{"formula": "η2-AlCu", "sg": "C2/m", "case": "+2.4% biaxial strain in the (001) plane", "xc": "PW91", "density of states within about 0.2 eV of the Fermi level [states/eV per atom]": 0.216}
{"formula": "Hf2GeSn", "sg": "P3m1", "xc": "DFT-PBE", "density of states within about 0.2 eV of the Fermi level [states/eV per atom]": 1.110}
{"formula": "Ca2ZrRuO6", "sg": "P4/mmm", "case": "on the lattice of Sr2ZrRuO6", "xc": "AM05", "density of states within about 0.2 eV of the Fermi level [states/eV per atom]": 0.489}
{"formula": "MoN (molybdenum mononitride)", "sg": "P-62m", "xc": "DFT (LDA)", "density of states within about 0.2 eV of the Fermi level [states/eV per atom]": 0.865}
{"formula": "CdI2-type platinum diselenide", "xc": "DFT (LDA)", "density of states within about 0.2 eV of the Fermi level [states/eV per atom]": 0.249}
{"formula": "Ge1 Pt2 Si1", "sg": "P21/m", "xc": "DFT (LDA)", "density of states within about 0.2 eV of the Fermi level [states/eV per atom]": 0.250}
{"formula": "BeMnN2", "sg": "P63/mmc", "xc": "WC", "density of states within about 0.2 eV of the Fermi level [states/eV per atom]": 0.362, "spin polarisation near the Fermi level [%]": 97.78, "largest spin moment on one atom [μB]": 1.045}
{"formula": "Al3 Pt1 Ru4 Ti2", "sg": "R3m", "case": "+1.5% uniaxial strain along [0001]", "xc": "DFT (LDA)", "density of states within about 0.2 eV of the Fermi level [states/eV per atom]": 0.348, "energy relative to the unstrained cell [meV/atom]": 2.730, "uniaxial stress, positive in tension [GPa]": 4.241}
{"formula": "B11 TiAg", "xc": "DFT-PBEsol", "remark": "doubtful", "density of states within about 0.2 eV of the Fermi level [states/eV per atom]": 0.496, "mean Fermi velocity [10⁵ m/s]": 3.607}
{"formula": "In5 Sn1", "sg": "R32", "xc": "PW91", "density of states within about 0.2 eV of the Fermi level [states/eV per atom]": 0.476}
{"formula": "CaTiO2Te", "sg": "P3m1", "case": "+4.5% shear strain between [0001] and [1-100]", "xc": "DFT-r2SCAN", "density of states within about 0.2 eV of the Fermi level [states/eV per atom]": 0.140, "energy relative to the unstrained cell [meV/atom]": 4.914, "shear stress [GPa]": 2.016}
{"formula": "C3 Ge1 Nb3 Sn1", "sg": "Pmm2", "xc": "DFT (LDA)", "density of states within about 0.2 eV of the Fermi level [states/eV per atom]": 0.401}
{"formula": "Nb3WMo3", "sg": "R3m", "xc": "DFT (LDA)", "density of states within about 0.2 eV of the Fermi level [states/eV per atom]": 0.857}
{"formula": "Cu2 Mg1", "sg": "I4/mmm", "xc": "vdW-DF-C09", "density of states within about 0.2 eV of the Fermi level [states/eV per atom]": 0.306, "mean Fermi velocity [10⁵ m/s]": 10.54}
{"formula": "TaN", "sg": "P63/mmc", "xc": "DFT-PBEsol", "density of states within about 0.2 eV of the Fermi level [states/eV per atom]": 0.218}
{"formula": "SnGe3", "sg": "P-4m2", "case": "+2% biaxial strain in the (100) plane, other dimensions held", "xc": "optB88-vdW", "density of states within about 0.2 eV of the Fermi level [states/eV per atom]": 0.101, "energy relative to the unstrained cell [meV/atom]": 7.973, "mean in-plane stress, positive in tension [GPa]": 2.214}